Computed values

Task: estimate the rev-vdW-DF2 result for the reaction Ni(acac)* → Ni* + acac* on Ni/Si-terminated NiSi(111) (acac: acetylacetonate) (remark: this method missed its lab check; the barrier may be far too high, as the path may not begin at the reactant's lowest pose).
Answer: E$_{a}$ from the adsorbed reactant 0.83 eV

Q: What does PBEsol ΔSCF on r²SCAN geometries give for a Hf atom (bonded to 7 O at 2.04 to 2.27 Å; bonded to the added O; 3.2 Å into the amorphous HfO2 from the electrode's outer plane) at interstitial O (1.5 Å into the amorphous HfO2 from the electrode's outer plane) in a stack of amorphous HfO$_{2}$ layer between (001)-oriented TiN electrodes with an additional 5.2 oxygen atoms per square nanometre (remark: atoms' shifts narrowly missed their lab check; one small model of the interface; the stack has a lower, rebuilt form; includes a wider rearrangement of the stack; atoms move off their sites; the oxide's binding energies are probably too high)?
A: The Hf 4f binding-energy shift from gaseous HfF$_{4}$ (Fermi-level reference for the solid, vacuum-level reference for the gas) is -9.08 eV.

Q: What does DD-r²SCAN give for W$_\text{Ga}$ in GaN (gallium nitride) (ground-state structure at each charge state q) (remark: not checked against measurements)?
A: The (2+/+) defect level above the top of the valence band is 2.01 eV, the d(E$_{T}$ − E$_{V}$)/dp, +2/+1 level is -4 meV/GPa and the pressure coefficient of the depth of the (+2/+1) charge transition level below the conduction band edge is 42 meV/GPa.

Task: estimate the RPBE//r²SCAN+rVV10 result for the etch step (*F)2(*O)3AlF → the surface without it + AlF3(g) (AlF3 leaving; once the site has reacted with 3 HF) on bare α-Al2O3(0001) (1.37 nm² cell) (remark: not checked against measurements; it's only for a move to another site; other bonds change too).
Answer: reaction energy with the adsorbed products as the final state 1.11 eV

Task: estimate the transition-state theory on ωB97M-V//r²SCAN+rVV10 with a CCSD(T) cluster correction result for the reaction H2O(g) → OH* + H* (dissociative adsorption) at the two atoms of one dimer (bare Ge and bare Ge) on Si(001)-(2×1) with all other surface sites capped by H (2.36 nm² surface cell) (remark: r2SCAN+rVV10 missed its lab check on barriers).
Answer: log₁₀ of the first-order rate constant for reaction from the adsorbed state, in s⁻¹, at 800 °C 8.8 and log₁₀ of the first-order rate constant for reaction from the adsorbed state, in s⁻¹, at 1000 °C 9.3

Task: estimate the r²SCAN+rVV10//rev-vdW-DF2 result for *BH$_{3}$ + *F → *BH$_{2}$ + *HF on Ir(211) (remark: the same calculation in rev-vdW-DF2 missed its lab check; an earlier saddle may be higher).
Answer: activation energy relative to the separately adsorbed reactants 0.76 eV

Q: What does r²SCAN + Boltzmann transport with a constant mean free path give for Lu$_{3}$Ir$_{3}$Ga$_{8}$ (space group Immm, orthorhombic) (relaxed using the r2SCAN functional, a the shortest axis and c the longest) (remark: not checked against measurements)?
A: The orbital magnetoresistance with the field perpendicular to the current (three-axis average, field × mean free path = 100 T nm) is 3.4 %, the orbital magnetoresistance with the field perpendicular to the current (three-axis average, field × mean free path = 1000 T nm) is 89 %, the orbital LMR at B × MFP = 100 T nm (mean of three axes) is 1.6 % and the orbital LMR at B × MFP = 1000 T nm (mean of three axes) is 26 %.

Task: estimate the DFT (r2SCAN) result for an O atom (bonded to 2 In and 1 Ga; 3.07 Å from the defect) at interstitial H (charge +1; as a hydroxyl; nearest metals Ga at 2.4 Å, In at 2.7 Å, Ga at 3.0 Å, Ga at 3.0 Å and In at 3.1 Å) in amorphous In-Ga-O with In:Ga = 1:1 (remark: not checked against measurements; a learned potential made the glass; without the cell's charged background, about 0.2 eV higher per unit of positive charge; with the core hole its sign may differ).
Answer: O 1s binding energy shift in the initial-state approximation, relative to the O mean in the pristine film 0.24 eV and O 1s binding energy shift without final-state effects, relative to the same atom in the absence of the defect 0.24 eV

Q: What does B3LYP-D4/C-PCM with 12 explicit outer waters give for [In(C$_{4}$H$_{4}$O$_{6}$)(OH)(H$_{2}$O)$_{2}$] in aqueous solution (octahedral, singlet, ligand bound by 1 alcohol OH and 2 carboxyl O, protonated at alcohol O and coordinated alcohol O; ligand, in any protonation state: L-tartrate)?
A: The mean indium–carboxyl oxygen bond length is 2.214 angstrom, the mean bond length from In to the ligand's alcohol OH is 2.223 Å, the average indium–hydroxide bond distance is 2.092 angstrom, the average indium–water bond length is 2.207 angstrom, the number of H-bonds donated by the solute to the outer waters is 5 and the n$_{HB}$ accepted from outer-shell waters is 4.

Q: What does ωB97M-V//ωB97X-D3(BJ) give for the unimolecular decomposition of BaCl⁻ to Ba and Cl⁻ in vacuum (remark: not checked against measurements)?
A: The ΔE$_{diss}$(0 K) is 1.98 eV.

Task: estimate the ωB97M-V/C-PCM//B3LYP-D4 result for the aqueous-phase reaction of OH⁻ and N(CH$_{3}$)$_{4}$⁺ with the silicon cluster model SiH$_{2}$(SiH$_{3}$)-SiH$_{3}$ that breaks the Si–Si bond (associative mechanism, 3 additional explicit waters, preformed etchant complex at 1 mol/L) (remark: this method missed its lab check; no saddle was found, so a constrained structure stands in for it).
Answer: free energy of the second transition state (Si–Si bond breaking) with respect to the isolated reactants at 25 °C 38.1 kJ/mol

Task: estimate the r²SCAN ΔSCF result for Ta on W's site in 2H-WSe2 (space group P63/mmc) (2H polytype, at the measured lattice, charge -1, atom: Se with 2 W at 2.53 Å and 1 Ta at 2.56 Å, 2.6 Å from the defect) (remark: such values missed their lab check, which had only other elements).
Answer: ΔBE(Se 3d) vs. defect-free bulk -0.61 eV, Se 3d BE shift due to initial-state effects, relative to the perfect lattice -0.64 eV and final-state contribution to the Se 3d core-level shift relative to the perfect crystal 0.03 eV

Q: What does HSE06 on r²SCAN geometries give for an In atom (neighbours O at 2.05, 2.11, 2.13, 2.13, 2.16 and 2.39 Å; nearest metal Ga at 3.10 Å; 4.7 Å from the defect) at an O vacancy holding one H (charge 0; as H on metal; the missing O was bonded to 2 In and 1 Ga; nearest metals Ga at 1.8 Å, In at 2.2 Å, In at 2.3 Å, Ga at 3.0 Å and Ga at 3.4 Å) in amorphous In-Ga-O with In:Ga = 1:2 (remark: a learned potential made the glass; this form is never the stable one in HSE06)?
A: The s contribution to the local spin moment in the PAW sphere is 0.002 electrons, the p-projected spin density integrated over the atomic PAW sphere is 0.001 electrons and the l = 2 spin population in the atom's PAW augmentation sphere is 0.001 electrons.

Task: estimate the rev-vdW-DF2//r²SCAN+rVV10 result for the etch step (*Si)3SiBr + HBr(g) → (*Si)2SiBr2 + *SiH (HBr breaking the Si-Si back bond) on Si(111), with one H on each top Si atom (1.15 nm² cell) (remark: not checked against measurements; other bonds change too).
Answer: relative energy of the product (separated reactants = 0) 0.35 eV

Task: estimate the B3LYP-D4/C-PCM result for the intermediate in the aqueous cleavage of the Si-O bond of Si(OH)3-OC2H5 (a cluster model of deposited SiO2) by acid hydrolysis with H3O⁺ (3 further explicit waters, etchant at 1 mol/L, associative path; at this point: adduct).
Answer: Si-O bond distance (bond to the leaving group) 1.831 angstrom

Q: What does DFT (r2SCAN) give for an Ga3≡N• dangling bond near the Si$_{3}$N$_{4}$/polar GaN interfaces (Si$_{3}$N$_{4}$/GaN interface 2, nitrogen-polar (000-1) orientation of the GaN, 1.0 Å into the GaN) (remark: one site in one model; a metastable level in HSE06; the defect moves or rebonds away from this site; a nearby site is lower; a lower state of another sort isn't counted; the same calculation in HSE06 failed its lab check on Si and SiC)?
A: The (0/-1) charge transition level above the VBM of GaN is 0.40 eV.

Task: estimate the DFT (r2SCAN) result for S replacing Ru at the I$_{1}$ fault, (0001) plane, in Ru (ruthenium) (space group P6$_{3}$/mmc, hexagonal) (remark: this method missed its lab check; a lower structure may be missing).
Answer: Δγ per 1% of sites (dilute random solution estimate) -24.6 mJ/m²

Q: What does r²SCAN+rVV10 give for tetrakis(dimethylamido)molybdenum adsorbed on a full inhibitor layer of (dimethylamino)trimethylsilane (bound by SiMe3(NMe2) + H* → SiC3H9* + C2H7N; 2.8 per nm²) on amorphous SiO2 with 4.1 OH per nm² (1.45 nm² cell) (remark: not checked against measurements; one patch of a glass that a learned potential made; the slab has a lower form)?
A: The ΔE$_{ads}$ for the molecularly adsorbed state (negative = stable) is -0.50 eV.

Task: estimate the PBEsol ΔSCF on r²SCAN+rVV10 geometries result for an N atom (in C5H15N2Si; bonded to 2 C and Si) of reacted SiMe2(NMe2)2 (split into C5H15N2Si (on Mo) and CH3 (on Mo)) on bare Mo(110) (coverage 0.89 per nm²) (remark: not checked against measurements; other products may be lower; the hole is probably overscreened in this small cell).
Answer: N 1s core-level shift relative to N bonded to 2 C and Si in gas-phase SiMe2(NMe2)2 after adding the work function of the adsorbate-free surface -0.48 eV

Q: What does DFT (PBEsol) give for Ge-substituted Pca2₁ ZrO$_{2}$, 9.38% of cation sites (fully relaxed, one Zr$_{29}$Ge$_{3}$O$_{64}$ special quasirandom structure (SQS), single-domain, x_1 along the long axis and x_3 along P, with P referenced to fluorite) (remark: not checked against measurements)?
A: The C$_{44}$ is 67 GPa, the C$_{55}$ is 42 GPa and the C$_{66}$ is 88 GPa.

Task: estimate the LAK on r²SCAN geometries result for an O vacancy (charge +1; the missing O was bonded to 1 In, 1 Ga and 1 Zn; nearest metals Ga at 1.9 Å, Zn at 2.0 Å, In at 2.9 Å, Ga at 3.1 Å and Ga at 3.2 Å) in amorphous In-Ga-Zn-O (In:Ga:Zn = 1:2:1) (remark: not checked against measurements; a learned potential made the glass; this form is never the stable one in HSE06).
Answer: root-mean-square width of the entire electron spin resonance spectrum arising from indium, gallium and hydrogen hyperfine interactions 94.5 mT, second-moment width √M$_{2}$ of the full In, Ga and H ESR hyperfine envelope omitting the nucleus with the largest share of M$_{2}$ 6.6 mT and PR_spin (fraction of cell, ≈170 atoms) 0.034

Q: What does HSE06 on r²SCAN geometries give for a Zn atom (bonded to 4 O at 1.91 to 2.16 Å) in a-InGaZnO$_{4}$ obtained at a quenching rate of 270 K ps⁻¹ (melt-quench model no. 5, without defects) (remark: such values missed their lab check; a learned potential made the glass)?
A: The electric quadrupole interaction constant C_Q(⁶⁷Zn) is 18.9 MHz.

Task: estimate the r²SCAN+rVV10 result for the reaction PH3(g) + CH3* → PH2* + CH4(g) (exchange with a surface group; the molecule's H atom bonds to the surface group's C atom, and the rest of the molecule stays on the surface) at a surface Ga atom at the trench's edge on otherwise clean GaAs(001)-β2(2×4) (a neighbouring As bears H, 2.55 nm² cell) (remark: not checked against measurements).
Answer: ΔE$_{ads}$ before reaction (negative if bound) -0.81 eV, reaction energy after desorption of the gaseous product, relative to the separated reactants -0.10 eV, ΔE$_{rxn}$ from the separated reactants to the adsorbed products, prior to desorption -0.35 eV and energy required to desorb the gaseous product 0.25 eV

Task: estimate the r²SCAN+rVV10 result for the band of the bend of NH bonded to Al and Hf (mixed with the symmetric N-C stretch of CH3 bonded to N; the higher in wavenumber of 2 such; one mode per cell) at the reacting site after the step N-H* + Hf(NMe2)4 → N-Hf(NMe2)3* + HNMe2 on AlN(10-10) fully covered with Al–NH$_{2}$ and N–H groups (one adsorbate per top-layer Al or N) (cell area 0.9 nm²) (remark: noisy force constants; the product may have lower forms).
Answer: harmonic vibrational frequency 947 cm-1